Computed values

Compound, Space group, Theory, Remark, Result
Sn4GeTe4Se, R3m, HSE06+D3, -, "calculated smallest direct band-gap energy E_g,dir 0.34 eV; crystallographic density D_x 6.54 g cm⁻³; energy relative to the most stable decomposition products 22 meV atom⁻¹"
colquiriite-type LiCaVF6, -, DFT-HSE06, the magnetic order is undecided, magnetization M 0.22 μB/atom